DFT results

* In₂ZnTe₄ (I4̄, #82): r2SCAN+rVV10 calculated density 5.72 g/cm^3, decomposition energy ΔEd (compound minus competing phases) -17 meV per atom, cohesive energy 2.90 eV atom⁻¹ [experiment: density = 5.83 g/cm³ (defect chalcopyrite)]
* MoPbBa₂O₆ (R3, #146): r2SCAN meta-GGA calculated density 6.95 g/cm^3, decomposition energy ΔEd (compound minus competing phases) 79 meV per atom, cohesive energy 5.39 eV atom⁻¹
* Rb2ZnSiTe4 (C2): r2SCAN meta-GGA calculated density 4.19 g/cm^3, decomposition energy ΔEd (compound minus competing phases) 9 meV per atom, cohesive energy 2.84 eV atom⁻¹
* InPb₂AgS₄ (P2/m, #10): r2SCAN+rVV10 calculated density 7.01 g/cm^3, cohesive energy 3.58 eV atom⁻¹, total DOS at the Fermi energy 0.077 per eV per atom
* SrCaNi2P2 (P63/mmc): r2SCAN meta-GGA calculated density 4.53 g/cm^3, decomposition energy ΔEd (compound minus competing phases) 30 meV per atom, cohesive energy 4.31 eV atom⁻¹, total DOS at the Fermi energy 0.52 per eV per atom
* H6Si5O2F4 (P1): r2SCAN+rVV10 calculated density 1.63 g/cm^3, decomposition energy ΔEd (compound minus competing phases) 36 meV per atom, cohesive energy 4.29 eV atom⁻¹
* V2Ni2Al (I4/mmm): DFT (PBE) calculated density 6.49 g/cm^3, decomposition energy ΔEd (compound minus competing phases) 95 meV per atom, cohesive energy 5.02 eV atom⁻¹, total DOS at the Fermi energy 1.21 per eV per atom
* HfMg₂Li₂Se₅ (C2/m, #12): r2SCAN meta-GGA calculated density 5.16 g/cm^3, decomposition energy ΔEd (compound minus competing phases) 43 meV per atom, cohesive energy 4.02 eV atom⁻¹
* c-BN: r2SCAN meta-GGA calculated density 3.50 g/cm^3, decomposition energy ΔEd (compound minus competing phases) 59 meV per atom, cohesive energy 6.81 eV atom⁻¹ [experiment: density = 3.45 g/cm³ (zincblende, experimental, not X-ray), cohesive energy = 6.8 eV per atom (zincblende)]
* Rh₂YLu (Fm3̄m, #225): DFT (PBE) calculated density 9.94 g/cm^3, decomposition energy ΔEd (compound minus competing phases) 5 meV per atom, cohesive energy 5.83 eV atom⁻¹, total DOS at the Fermi energy 0.43 per eV per atom
* VNb₃Ba₂O₁₂ (P1, #1): r2SCAN meta-GGA calculated density 5.41 g/cm^3
* RbZr4S8 (I4/m): r2SCAN+rVV10 calculated density 3.75 g/cm^3, decomposition energy ΔEd (compound minus competing phases) 25 meV per atom, cohesive energy 5.60 eV atom⁻¹, total DOS at the Fermi energy 0.32 per eV per atom
* GaAl2N3 (P3m1): r2SCAN meta-GGA calculated density 4.27 g/cm^3, decomposition energy ΔEd (compound minus competing phases) 19 meV per atom, cohesive energy 5.35 eV atom⁻¹
* ScLuSrO₄ (Cmc2₁, #36): r2SCAN meta-GGA calculated density 6.62 g/cm^3, decomposition energy ΔEd (compound minus competing phases) 39 meV per atom, cohesive energy 6.68 eV atom⁻¹
* NaI₂O₄F₃ (C2/m, #12): r2SCAN meta-GGA calculated density 4.40 g/cm^3, decomposition energy ΔEd (compound minus competing phases) 58 meV per atom, cohesive energy 2.88 eV atom⁻¹
* Cs₅GeP₃ (P6̄2m, #189): r2SCAN+rVV10 calculated density 3.63 g/cm^3, decomposition energy ΔEd (compound minus competing phases) 112 meV per atom, cohesive energy 2.49 eV atom⁻¹
* half-Heusler TiPtGe (F-43m): r2SCAN meta-GGA calculated density 9.97 g/cm^3, decomposition energy ΔEd (compound minus competing phases) -234 meV per atom, cohesive energy 5.71 eV atom⁻¹
* BaF₆ (I4₁/amd, #141): r2SCAN+rVV10 calculated density 3.54 g/cm^3, cohesive energy 2.84 eV atom⁻¹
* CdSb₂Te₄ (R3̄m, #166): r2SCAN+rVV10 calculated density 6.54 g/cm^3, decomposition energy ΔEd (compound minus competing phases) 21 meV per atom, cohesive energy 2.64 eV atom⁻¹
* Bi3O2S2Cl (P4/nmm): r2SCAN+rVV10 calculated density 7.68 g/cm^3, decomposition energy ΔEd (compound minus competing phases) 1 meV per atom, cohesive energy 3.66 eV atom⁻¹
* Ru₂LaCP (Cmcm, #63): r2SCAN meta-GGA calculated density 8.17 g/cm^3, decomposition energy ΔEd (compound minus competing phases) 17 meV per atom, cohesive energy 6.22 eV atom⁻¹, total DOS at the Fermi energy 0.33 per eV per atom
* SnTiO₃ (P3̄1m, #162): r2SCAN+rVV10 calculated density 3.58 g/cm^3, decomposition energy ΔEd (compound minus competing phases) 54 meV per atom, cohesive energy 5.95 eV atom⁻¹
* Al₂Ga₂Li (I4/mmm, #139): r2SCAN meta-GGA calculated density 4.15 g/cm^3, decomposition energy ΔEd (compound minus competing phases) 66 meV per atom, cohesive energy 2.99 eV atom⁻¹, total DOS at the Fermi energy 0.33 per eV per atom
* GaCaBa₂ (Cmcm, #63): r2SCAN meta-GGA calculated density 3.45 g/cm^3, cohesive energy 2.48 eV atom⁻¹
* Ac4Pb3 (I-43d): r2SCAN+rVV10 calculated density 9.43 g/cm^3, decomposition energy ΔEd (compound minus competing phases) -36 meV per atom, cohesive energy 4.31 eV atom⁻¹, total DOS at the Fermi energy 0.03 per eV per atom
* cubic InAs (F4̄3m, #216): r2SCAN+rVV10 calculated density 5.60 g/cm^3, decomposition energy ΔEd (compound minus competing phases) -274 meV per atom, cohesive energy 3.21 eV atom⁻¹ [experiment: density = 5.66 g/cm³ (300 K), cohesive energy = 2.82 eV per atom (enthalpy of atomisation)]
* rock-salt ScN (Fm-3m): r2SCAN meta-GGA calculated density 4.30 g/cm^3, cohesive energy 6.59 eV atom⁻¹ [experiment: density = 4.21 g/cm³ (B1), cohesive energy = 6.7 eV per atom (rock-salt)]
* SnLi₅ (P6/mmm, #191): r2SCAN meta-GGA calculated density 2.33 g/cm^3, decomposition energy ΔEd (compound minus competing phases) 29 meV per atom, cohesive energy 2.17 eV atom⁻¹, total DOS at the Fermi energy 0.42 per eV per atom
* ZrNBr (I4̄m2, #119): r2SCAN+rVV10 calculated density 4.78 g/cm^3, decomposition energy ΔEd (compound minus competing phases) 136 meV per atom, cohesive energy 5.89 eV atom⁻¹
* Pt₃Th (I4/mmm, #139): r2SCAN meta-GGA calculated density 17.89 g/cm^3, cohesive energy 6.80 eV atom⁻¹, total DOS at the Fermi energy 0.282 per eV per atom
* CaZrAs (I4/mmm): r2SCAN+rVV10 calculated density 4.97 g/cm^3, cohesive energy 4.79 eV atom⁻¹, total DOS at the Fermi energy 0.663 per eV per atom
* HgCuBa₂ (R3m, #160): r2SCAN meta-GGA calculated density 5.50 g/cm^3, decomposition energy ΔEd (compound minus competing phases) 77 meV per atom, cohesive energy 2.36 eV atom⁻¹, total DOS at the Fermi energy 0.97 per eV per atom